{"formula": "Sn6GeSi5", "sg": "P3m1, trigonal", "case": "neutral vacancy on the tin sublattice (V_Sn) (site 4 of 6), pure-element reservoirs, 36-atom supercell", "xc": "MACE-MPA-0 (machine-learned potential)", "defect formation energy [eV]": 0.23}
{"formula": "Sn2SSe", "sg": "R3m", "case": "neutral S vacancy, 28-atom cell, from the pure elements", "xc": "r2SCAN+rVV10", "defect formation energy [eV]": 2.41}